Simulation summary

| Formula | Space group | Method | Remark | Result |
|---|---|---|---|---|
| C4H10Cl2N6O4Zn | P21/c | r2SCAN+rVV10 | - | E_hull 22 meV atom⁻¹; E_coh 4.38 eV atom⁻¹; calculated density 2.12 g/cm³ |
| Sc-Co-Ni compound Sc8CoNi2 | C2/m, #12 | DFT (r2SCAN) | - | magnitude of e²qQ/h at the Ni site 11.0 MHz; position of the highest-frequency peak in the nickel NQR spectrum 5.98 MHz |
| Ca-Sc-Zr-Pt compound CaScZrPt2 | I-4m2, #119 | DFT (r2SCAN) | - | shear modulus 28.6 GPa; Young's modulus E 78.6 GPa; Poisson's ratio 0.37; calculated density 8.26 g/cm³; bulk modulus 103 GPa; Ranganathan–Ostoja-Starzewski anisotropy index 0.31 |
| V-Pd-Au compound VPd3Au2 | Cmmm, #65 | DFT (r2SCAN) | - | shear modulus 54.3 GPa; Young's modulus E 147 GPa; Poisson's ratio 0.35; calculated density 13.6 g/cm³; bulk modulus 168 GPa; Ranganathan–Ostoja-Starzewski anisotropy index 0.66 |
| Cs2AmCl4 | I4/mmm | r2SCAN+rVV10 | - | number of 5p electrons per cesium atom in filled states 6.0; VBM-referenced center of mass of the occupied Cs 5p partial DOS -10.51 eV; number of 6d electrons per americium atom in filled states 1.1; VBM-referenced center of mass of the occupied Am 6d partial DOS -5.86 eV; number of 5f electrons per americium atom in filled states 7.0; VBM-referenced center of mass of the occupied Am 5f partial DOS -0.29 eV |
| Mg-In-Ga compound Mg5InGa2 | Imm2, #44 | DFT (r2SCAN) | - | number of 5s electrons per indium atom in filled states 1.5; centroid of the occupied In 5s PDOS (EF = 0) -5.70 eV; number of 5p electrons per indium atom in filled states 3.2; centroid of the occupied In 5p PDOS (EF = 0) -2.89 eV; number of 4s electrons per gallium atom in filled states 1.5; centroid of the occupied Ga 4s PDOS (EF = 0) -5.91 eV |
| C4H6N2O7SSr | P-1, #2 | r2SCAN+rVV10 | - | E_form -1.1 eV atom⁻¹ |
| GeV2O4F2 | Pnma, #62 | r2SCAN+U | - | electric field gradient Vzz at Ge -2.20 ×10²¹ V/m²; ηQ(Ge) 0.50; magnitude of e²qQ/h at the Ge site 10.4 MHz; position of the highest-frequency peak in the germanium NQR spectrum 1.70 MHz; electric field gradient Vzz at V -8.89 ×10²¹ V/m²; ηQ(V) 0.38 |
| thallium aluminum selenide (Tl5Al3Se8) | P-42m, #111 | r2SCAN+rVV10 | - | ⟨V_Bader⟩(Tl) 26.5 Å³; ⟨V_Bader⟩(Al) 6.4 Å³; ⟨V_Bader⟩(Se) 34.1 Å³ |
| Sr2Cu2TeO6Br2 | P2_1/c, #14 | hybrid DFT (HSE06) | - | calculated minimum direct band gap 3.91 eV; calculated band-gap energy (incl. SOC) 3.80 eV |
| thallium indium protactinium selenide (TlIn2PaSe4) | P2/m, #10 | hybrid DFT (HSE06) | - | calculated energy band gap 0.0 eV |
| Sr4TlSb3O | I4/mcm, #140 | r2SCAN+rVV10 | - | worst-axis resistivity scaling figure of merit ρ0 × λ 261 ×10⁻¹⁶ Ω m² |
| lithium hafnium zirconium nitride (Li6Hf2ZrN6) | P-31m, #162 | r2SCAN shifted to the HSE06 gap | - | real part of the refractive index at 589 nm with the electric field perpendicular to c 2.74; refractive index for 589 nm light polarised parallel to the c-axis 2.42 |
| Cd(C2H6OS)2(SCN)2 | P-1, #2 | hybrid DFT (HSE06) | - | calculated energy band gap 5.2 eV |
| V5Mn4Pd | P4/mmm | DFT (r2SCAN) | - | real part of the dielectric function at 633 nm 2.2; imaginary part of the dielectric function at 633 nm 20 |
| AgSeF5 | Pnma, #62 | r2SCAN+rVV10 shifted to the HSE06 gap | - | long-wavelength index of refraction 1.67; high-frequency dielectric constant ε∞ 2.79; optical constant n at 589 nm 1.69; optical anisotropy Δn in the long-wavelength limit 0.070; Δn at 589 nm 0.075; Abbe value 48 |
| Sc-Pt-Ga compound Sc3Pt2Ga9 | Immm, #71 | DFT (r2SCAN) | - | number of 3d electrons per scandium atom in filled states 1.9; centroid of the occupied Sc 3d PDOS (EF = 0) -1.98 eV; number of 5d electrons per platinum atom in filled states 8.9; centroid of the occupied Pt 5d PDOS (EF = 0) -4.10 eV; number of 4s electrons per gallium atom in filled states 1.0; centroid of the occupied Ga 4s PDOS (EF = 0) -7.29 eV |
| Ba3Pd2In9 | Immm | DFT (r2SCAN) | - | imaginary part of the dielectric constant due to interband transitions at 0.5 eV 70; imaginary part of the dielectric constant due to interband transitions at 0.75 eV 53; imaginary part of the dielectric constant due to interband transitions at 1 eV 41; imaginary part of the dielectric constant due to interband transitions at 1.25 eV 32; imaginary part of the dielectric constant due to interband transitions at 1.5 eV 24; imaginary part of the dielectric constant due to interband transitions at 2 eV 19 |
| Ni3Pt3Ga2 | Pmmm | DFT (r2SCAN) | - | Ni 3d projected DOS at the Fermi level (states/eV per Ni atom) 0.63; Pt 5d projected DOS at the Fermi level (states/eV per Pt atom) 0.28; Ga 4s projected DOS at the Fermi level (states/eV per Ga atom) 0.14; Ga 4p projected DOS at the Fermi level (states/eV per Ga atom) 0.13 |
| Sc-Zr-Ag compound ScZr2Ag | Pmma, #51 | DFT (r2SCAN) | metallic, and in good metals electrons carry most of the heat | ratio of bulk modulus to shear modulus 2.77; longitudinal elastic wave velocity (vl) 4.55 km/s; shear wave velocity 2.24 km/s; average elastic wave velocity vm 2.52 km/s; ΘD 268 K; minimal lattice thermal conductivity (k_min) 0.64 W/m-K |
| dirubidium manganese tetrachloride (Rb2MnCl4) | I4/mmm, #139 | r2SCAN with spin–orbit coupling | - | MAE per unit volume 0.018 MJ/m³; magnetocrystalline anisotropy (MCA) 0.022 meV per magnetic atom |
| calcium cobalt phosphide (CaCo2P2) | I4/mmm, #139 | DFT (r2SCAN) | - | elastic stiffness constant C11 268 GPa; elastic stiffness constant C12 42.6 GPa; elastic stiffness constant C13 54.8 GPa; elastic stiffness constant C33 117 GPa; elastic stiffness constant C44 100 GPa; elastic stiffness constant C66 91.9 GPa |
| Sr4CuAgN2 | Amm2 | DFT (r2SCAN) | - | total solar absorptance of an opaque surface 56 %; VLT (10 nm film) 40 %; hyperbolic spectral bandwidth Δ(ħω) 0.51 eV; average imaginary part of the interband relative permittivity (800–2500 nm) 8.5 |
| LaNiCN | P4/nmm, #129 | DFT (r2SCAN) | - | E_form -0.6 eV atom⁻¹ |